Calculated properties

According to r²SCAN, BaCuMnSe₃ in P2₁/m has a distance between the nearest copper and selenium atoms of 2.44 Å, a distance between the nearest manganese and selenium atoms of 2.53 Å and a distance between the nearest barium and selenium atoms of 3.27 Å. According to r²SCAN, Sr₂InNbO₆ in C2/m has a distance between the nearest niobium and oxygen atoms of 1.99 Å, a distance between the nearest indium and oxygen atoms of 2.15 Å and a distance between the nearest strontium and oxygen atoms of 2.50 Å. At the r²SCAN level, Li₄AlSbO₆ in C2 shows a distance between the nearest aluminum and oxygen atoms of 1.92 Å, a distance between the nearest antimony and oxygen atoms of 1.98 Å and a distance between the nearest lithium and oxygen atoms of 2.03 Å. At the r²SCAN level, Y₂Ru₅SiB₂ in P4/mbm shows a distance between the nearest ruthenium and boron atoms of 2.25 Å, a distance between the nearest ruthenium and silicon atoms of 2.60 Å and a distance between the nearest yttrium and boron atoms of 2.69 Å. According to r²SCAN, LaNi₂GaSi in P4/nmm has a distance between the nearest nickel and silicon atoms of 2.35 Å, a distance between the nearest nickel and gallium atoms of 2.48 Å and a distance between the nearest lanthanum and nickel atoms of 3.13 Å. At the r²SCAN level, La₂CuAu₃ in Pmm2 shows a distance between the nearest copper and gold atoms of 2.57 Å, a nearest-neighbour Au–Au distance of 2.78 Å, a distance between the nearest lanthanum and gold atoms of 3.18 Å and a distance between the nearest lanthanum and copper atoms of 3.24 Å. At the r²SCAN level, Ca₃Pd₈In in R3m shows a nearest-neighbour Pd–Pd distance of 2.68 Å, a distance between the nearest calcium and palladium atoms of 3.07 Å and a distance between the nearest palladium and indium atoms of 3.11 Å. At the r²SCAN+rVV10 level, Ba₆As₂P in P2₁/c shows a distance between the nearest barium and phosphorus atoms of 3.06 Å and a distance between the nearest barium and arsenic atoms of 3.25 Å. According to r²SCAN, Li₄PdIrO₆ in C2 has a distance between the nearest iridium and oxygen atoms of 1.99 Å, a distance between the nearest palladium and oxygen atoms of 2.02 Å and a distance between the nearest lithium and oxygen atoms of 2.06 Å. According to r²SCAN, CaAg₃O₄ in Pm-3n has a distance between the nearest silver and oxygen atoms of 2.11 Å and a distance between the nearest calcium and oxygen atoms of 2.59 Å. At the r²SCAN level, Ni6Zn5Ge in Immm shows a distance between the nearest nickel and germanium atoms of 2.43 Å and a distance between the nearest nickel and zinc atoms of 2.46 Å. At the r²SCAN+rVV10 level, C₁₆H₂₂Cl₆F₂N₂Sn in P-1 shows a distance between the nearest nitrogen and hydrogen atoms of 1.03 Å, a distance between the nearest hydrogen and carbon atoms of 1.08 Å, a distance between the nearest carbon and fluorine atoms of 1.35 Å, a nearest-neighbour C–C distance of 1.38 Å, a distance between the nearest hydrogen and chlorine atoms of 2.31 Å and a distance between the nearest tin and chlorine atoms of 2.43 Å. According to r²SCAN, AgIrF₅ in C2/c has a distance between the nearest iridium and fluorine atoms of 1.91 Å and a distance between the nearest silver and fluorine atoms of 2.31 Å. At the r²SCAN level, SrMg₉In₃ in C2/m shows a nearest-neighbour Mg–Mg distance of 2.97 Å, a distance between the nearest magnesium and indium atoms of 2.99 Å and a distance between the nearest strontium and magnesium atoms of 3.65 Å. At the r²SCAN level, SrPd₂Pt in R-3m shows a distance between the nearest palladium and platinum atoms of 2.68 Å, a distance between the nearest strontium and palladium atoms of 3.14 Å and a distance between the nearest strontium and platinum atoms of 3.18 Å. At the r²SCAN+U level, Ba₂TiTaO₆ in Immm shows a distance between the nearest tantalum and oxygen atoms of 2.00 Å, a distance between the nearest titanium and oxygen atoms of 2.06 Å and a distance between the nearest barium and oxygen atoms of 2.85 Å. At the r²SCAN level, KBa₄(BO₃)₃ in Ama2 shows a distance between the nearest boron and oxygen atoms of 1.36 Å, a distance between the nearest barium and oxygen atoms of 2.69 Å and a distance between the nearest potassium and oxygen atoms of 2.81 Å. At the r²SCAN+rVV10 level, LiPbBrCl2 in Cmcm shows a distance between the nearest lithium and chlorine atoms of 2.46 Å, a distance between the nearest lithium and bromine atoms of 2.84 Å and a distance between the nearest lead and chlorine atoms of 2.91 Å. At the r²SCAN level, Ca2CoPt3Ge4 in P-4m2 shows a distance between the nearest cobalt and germanium atoms of 2.46 Å, a distance between the nearest platinum and germanium atoms of 2.46 Å and a distance between the nearest calcium and germanium atoms of 3.23 Å. According to r²SCAN, YPd₁₄Au in P4/mmm has a nearest-neighbour Pd–Pd distance of 2.77 Å, a distance between the nearest palladium and gold atoms of 2.79 Å and a distance between the nearest yttrium and palladium atoms of 2.79 Å. According to r²SCAN, SrMgCuZn₂ in Imm2 has a distance between the nearest copper and zinc atoms of 2.52 Å, a distance between the nearest magnesium and copper atoms of 2.63 Å and a distance between the nearest strontium and copper atoms of 3.25 Å. At the r²SCAN+rVV10 level, Ca₅SnTe₆ in C2/m shows a distance between the nearest calcium and tellurium atoms of 3.17 Å and a distance between the nearest tin and tellurium atoms of 3.18 Å. According to r²SCAN+rVV10, ZnInGaTeS₃ in P1 has a distance between the nearest gallium and sulfur atoms of 2.29 Å, a distance between the nearest zinc and sulfur atoms of 2.33 Å, a distance between the nearest indium and sulfur atoms of 2.48 Å and a distance between the nearest gallium and tellurium atoms of 2.59 Å. At the r²SCAN level, CrNiIr in P2₁/m shows a distance between the nearest chromium and iridium atoms of 2.53 Å and a distance between the nearest nickel and iridium atoms of 2.54 Å.